{"formula": "AlN", "case": "Ge_Al, charge 0, spin 1/2, about Cs symmetry, nucleus: Al with 4 N at 1.86 to 1.90 Å, 3.17 Å from the atom with the most spin, mean of 2 alike", "xc": "r²SCAN on HSE06 geometries", "remark": "this charge is never the stable one; rough, as it's sensitive to the k-mesh; the isotropic part lacks core polarization", "isotropic hyperfine parameter a for ²⁷Al [MHz]": 12.2, "²⁷Al anisotropic hyperfine constant b (A∥ = a + 2b) [MHz]": 1.28}
{"formula": "α-Al₂O₃", "case": "Cᵢ, charge +3, spin 1/2, about C1 symmetry, nucleus: Al with 6 O at 1.83 to 2.05 Å, 2.36 Å from the atom with the most spin", "xc": "r²SCAN on HSE06 geometries", "remark": "a lower, rearranged state exists; the isotropic part lacks core polarization", "isotropic hyperfine parameter a for ²⁷Al [MHz]": -11.1, "²⁷Al anisotropic hyperfine constant b (A∥ = a + 2b) [MHz]": 0.86}